First-principles data

* Al3C3Mn4Y2 (space group C2/c, No. 15): r²SCAN net magnetic moment μ 0.00 Bohr magnetons per atom
* BiTiZn (space group I4/mmm, No. 139): r²SCAN net magnetic moment μ 0.10 Bohr magnetons per atom